Calculated properties

Calculations on ZrSnS2Se2 (P3m1, #156) (biaxially strained by -1.2% in the (0001) plane) with r²SCAN+D3(BJ) yield a hole mass (harmonic mean over directions) of 0.334 m_e, an energy relative to the unstrained cell of 3.523 meV/atom and a mean in-plane stress, positive in tension of -1.914 GPa. Calculations on Sr2ZnH6 (P-3m1, #164) with DFT-PBEsol yield a hole mass (harmonic mean over directions) of 0.341 m_e, a shear modulus (Hill average) of 41.63 GPa, a Young's modulus (Hill average) of 99.21 GPa, an elastic constant C11 of 117.8 GPa and an elastic constant C12 of 26.62 GPa.